Computed values

crystal; space group; theory; shear modulus [GPa]; Young's modulus [GPa]; Poisson ratio; density [g/cm³]; hydrostatic bulk modulus [GPa]; universal anisotropy index
Al2MgSr; Cmcm, #63; DFT (r2SCAN); 32.3; 77.2; 0.19; 2.75; 41.7; 0.18
AsMnPd5; P4/mmm, #123; DFT (r2SCAN); 61.7; 164; 0.33; 10.1; 160; 0.26
C5H6N3NaO7; P21/m, #11; r2SCAN+rVV10; 8.8; 23.5; 0.33; 1.92; 16.1; 5.5
Hf3InRu4; R-3m, #166; DFT (r2SCAN); 97.5; 252; 0.29; 13.1; 205; 0.06
Sr5Al4; C2/m; DFT (r2SCAN); 14.5; 36.7; 0.26; 2.88; 23.4; 2.3
Er3AlC; Pm-3m; DFT (r2SCAN); 75.2; 176; 0.17; 8.08; 89.9; 0.04
half-Heusler PtSnTh; -; DFT (r2SCAN); 45.8; 122; 0.33; 11.5; 117; 0.26
cubic antiperovskite ClNa3O; -; DFT (r2SCAN); 25.7; 62.7; 0.22; 2.24; 37.3; 0.25
platinum monogermanide (PtGe); C2/m, #12; DFT (r2SCAN); 32.6; 91.2; 0.40; 13.1; 142; 3.3
Ge4La2Mn3Zn; P-4m2, #115; DFT (r2SCAN); 55.1; 134; 0.22; 6.73; 79.4; 0.13
Cu3MnSe4; P-43m, #215; DFT (r2SCAN); 16.2; 40.9; 0.26; 5.36; 28.9; 0.02
La4Pd12Cu; Im-3m; DFT (r2SCAN); 33.1; 90.9; 0.37; 10; 121; 0.04
V6FePd; Pm-3; DFT (r2SCAN); 102; 261; 0.28; 7.41; 199; 0.41
HfTiZn17; R3m, #160; DFT (r2SCAN); 63.3; 158; 0.25; 8.05; 105; 0.02
Sc3ZrCo4; P4/mmm; DFT (r2SCAN); 69.8; 173; 0.24; 6.09; 111; 0.04
C10H9ClN4S; P-1, #2; r2SCAN+rVV10; 4.0; 10.8; 0.34; 1.54; 9.6; 8.5
CrO6PdTa; P42nm, #102; r2SCAN+U; 101; 266; 0.31; 7.44; 232; 2.4
LaMg2SiSn; I4mm, #107; DFT (r2SCAN); 31.7; 81.0; 0.28; 4.60; 60.3; 0.22
CaAu8Bi3; R3m; DFT (r2SCAN); 23.4; 65.1; 0.39; 14.4; 101; 0.19
Ti6Ge2Si; P-62m; DFT (r2SCAN); 83.7; 210; 0.25; 5.29; 141; 0.29
Y2CuAgGa2; P3m1; DFT (r2SCAN); 48.1; 121; 0.26; 6.71; 81.4; 0.27
BaSr3; R-3m, #166; DFT (r2SCAN); 6.9; 16.9; 0.23; 2.88; 10.6; 3.0
F4FeMn; P21/c, #14; r2SCAN+U; 31.1; 84.6; 0.36; 4.06; 99.3; 2.2
MnRhRuZn; F-43m, #216; DFT (r2SCAN); 99.7; 256; 0.29; 10.2; 199; 0.89